Crystal, Functional, Formation energy relative to the atom in crystalline Si [eV], Energy change in the hop [eV]
"Si hop via Si0–Si2+–O at the (001) Si/SiO2 interface (model B, strain ε = +7.0%, entry 46, d_Si–Si = 2.34 Å, θ_Si–O–Si = 150°)", hybrid DFT (HSE06), 3.09, 0.190